Calculated properties

Q: What does HSE06 on r2SCAN geometries give for an O atom (bonded to 1 In, 1 Ga and 1 Zn; 3.40 Å from the defect) at an O vacancy holding one H (charge -1; as H on metal; the missing O was bonded to 2 In, 1 Ga and 1 Zn; nearest metals Zn at 1.6 Å, In at 2.0 Å, In at 2.7 Å, Ga at 3.3 Å and Zn at 3.4 Å) in low-density amorphous InGaZnO4 (5.53 g/cm³) (remark: such values missed their lab check; a learned potential made the glass; metals trap two of the electrons, and in HSE06 such forms are almost never as stable as charge +1; includes a lasting rearrangement of the glass)?
A: The C_Q(¹⁷O) is -2.95 MHz.

Q: What does LAK on r2SCAN geometries give for an O atom (bonded to 1 Ga and 2 Zn at 1.82 to 1.96 Å) in amorphous oxide of Ga and Zn in the atomic ratio 2:1 (quenched structure 2, no defects) (remark: such values missed their lab check; a learned potential made the glass)?
A: The C_Q(¹⁷O) is 5.64 MHz.

Task: estimate the HSE06 on r2SCAN geometries result for an O atom (bonded to 3 In; 3.29 Å from the defect) at an O vacancy holding one H (charge +1; as H on metal; the missing O was bonded to 2 In, 1 Ga and 1 Zn; nearest metals Ga at 1.8 Å, In at 2.1 Å, Zn at 2.5 Å, In at 2.5 Å and In at 3.6 Å) in amorphous In-Ga-Zn oxide (In:Ga:Zn = 2:3:1) (remark: such values missed their lab check; a learned potential made the glass).
Answer: C_Q(¹⁷O) -5.02 MHz

Q: What does r2SCAN meta-GGA give for an O atom (bonded to 1 In, 2 Ga and 1 Zn; to 1 In and 2 Ga without the defect; 2.98 Å from the defect) at interstitial H (charge -1; as H on metal; nearest metals Zn at 1.8 Å, In at 1.8 Å, Ga at 2.5 Å, Ga at 3.1 Å and In at 3.2 Å) in amorphous multicomponent oxide with In, Ga and Zn cations in a mole ratio of 2:2:1 (remark: such values missed their lab check; a learned potential made the glass; usually not the lowest form at this charge; the sign means little, as η is near 1)?
A: The C_Q(¹⁷O) is 2.91 MHz and the EFG asymmetry parameter η is 0.96.

Q: What does LAK on r2SCAN geometries give for an O atom (bonded to 3 In at 2.09 to 2.22 Å) in amorphous form of In2O3 (quenched structure 1, no defects) (remark: such values missed their lab check; a learned potential made the glass)?
A: The C_Q(¹⁷O) is -2.79 MHz.

Task: estimate the r2SCAN meta-GGA result for an O atom (bonded to 1 Ga and 2 Zn; 3.02 Å from the defect) at an O vacancy holding one H (charge +1; as H on metal; the missing O was bonded to 2 Ga and 2 Zn; nearest metals Ga at 1.9 Å, Zn at 2.1 Å, Zn at 2.5 Å, Ga at 3.0 Å and Zn at 3.1 Å) in amorphous multicomponent oxide with In, Ga and Zn cations in a mole ratio of 1:3:6 (remark: such values missed their lab check; a learned potential made the glass).
Answer: C_Q(¹⁷O) 5.55 MHz and EFG asymmetry parameter η 0.48

Q: What does HSE06 on r2SCAN geometries give for an O atom (bonded to 1 In and 3 Zn; 2.99 Å from the defect) at an O vacancy (charge 0; the missing O was bonded to 4 Zn; nearest metals Zn at 1.5 Å, Zn at 1.8 Å, Zn at 1.9 Å, Zn at 3.2 Å and Zn at 3.3 Å) in amorphous multicomponent oxide with In, Ga and Zn cations in a mole ratio of 1:1:4 (remark: such values missed their lab check; a learned potential made the glass)?
A: The C_Q(¹⁷O) is 4.16 MHz.

Q: What does r2SCAN meta-GGA give for an O atom (of a hydroxyl; neighbours Zn at 1.96 Å (which has 4 O), In at 2.20 Å (6 O), In at 2.63 Å (6 O); H at 0.997 Å; 1.0 Å from the defect) at interstitial H (charge +1; as a hydroxyl; nearest metals Zn at 2.4 Å, In at 2.5 Å, In at 2.8 Å, In at 3.0 Å and In at 3.1 Å) in amorphous multicomponent oxide with In, Ga and Zn cations in a mole ratio of 5:1:3 (remark: such values missed their lab check; a learned potential made the glass; the sign means little, as η is near 1)?
A: The C_Q(¹⁷O) is 4.93 MHz and the EFG asymmetry parameter η is 0.75.